First-principles data

According to r2SCAN+SOC, Hf$_2$NaK$_3$O$_6$ (space group C2/m, No. 12) has a valence-band spin splitting Δ$_v$ of 0.00 meV, a valence-band spin-splitting strength α$_v$ of 0.00 eV Å, a conduction-band spin splitting of 0.00 meV and a spin-splitting parameter α of the conduction band of 0.00 eV Å.
According to r2SCAN+SOC, VK$_2$PN$_4$ (space group I$\bar{4}$, No. 82) has a valence-band spin splitting Δ$_v$ of 0.00 meV and a conduction-band spin splitting of 34 meV.
At the r2SCAN+SOC level, TiSr$_2$K$_4$P$_4$ (space group Cc, No. 9) shows a valence-band spin splitting Δ$_v$ of 0.00 meV and a conduction-band spin splitting of 1 meV.
At the r2SCAN+SOC level, TiMgLi$_2$O$_4$ (space group I$\bar{4}$m2, No. 119) shows a valence-band spin splitting Δ$_v$ of 6 meV and a conduction-band spin splitting of 0.00 meV.
According to r2SCAN+SOC, KVO2(SeO4)·3H2O (space group P21) has a valence-band spin splitting Δ$_v$ of 2 meV and a conduction-band spin splitting of 0.00 meV.
According to r2SCAN+SOC, C$_{20}$H$_{34}$N$_4$O$_{18}$U$_2$ (space group P$\bar{1}$, No. 2) has a valence-band spin splitting Δ$_v$ of 0.00 meV, a valence-band spin-splitting strength α$_v$ of 0.00 eV Å, a conduction-band spin splitting of 0.00 meV and a spin-splitting parameter α of the conduction band of 0.00 eV Å.
At the r2SCAN+SOC level, C15H19NO4 (space group P-1) shows a valence-band spin splitting Δ$_v$ of 0.00 meV, a valence-band spin-splitting strength α$_v$ of 0.00 eV Å, a conduction-band spin splitting of 0.00 meV and a spin-splitting parameter α of the conduction band of 0.00 eV Å.
At the r2SCAN+SOC level, K$_2$ZnS$_2$O$_8$ (space group P2$_1$/c, No. 14) shows a valence-band spin splitting Δ$_v$ of 0.00 meV, a valence-band spin-splitting strength α$_v$ of 0.00 eV Å, a conduction-band spin splitting of 0.00 meV and a spin-splitting parameter α of the conduction band of 0.00 eV Å.
According to r2SCAN+SOC, celsian (barium aluminum silicate) has a valence-band spin splitting Δ$_v$ of 0.00 meV, a valence-band spin-splitting strength α$_v$ of 0.00 eV Å, a conduction-band spin splitting of 0.00 meV and a spin-splitting parameter α of the conduction band of 0.00 eV Å.
According to r2SCAN+SOC, Ba3GeO (space group Pnma) has a valence-band spin splitting Δ$_v$ of 0.00 meV, a valence-band spin-splitting strength α$_v$ of 0.00 eV Å, a conduction-band spin splitting of 0.00 meV and a spin-splitting parameter α of the conduction band of 0.00 eV Å.
At the r2SCAN+SOC level, CoTaGe (space group F$\bar{4}$3m, No. 216) shows a valence-band spin splitting Δ$_v$ of 5 meV, a valence-band spin-splitting strength α$_v$ of 0.13 eV Å and a conduction-band spin splitting of 0.00 meV.
At the r2SCAN+SOC level, Rh$_3$Tl$_2$RbF$_{12}$ (space group R$\bar{3}$m, No. 166) shows a valence-band spin splitting Δ$_v$ of 0.00 meV, a valence-band spin-splitting strength α$_v$ of 0.00 eV Å, a conduction-band spin splitting of 0.00 meV and a spin-splitting parameter α of the conduction band of 0.00 eV Å.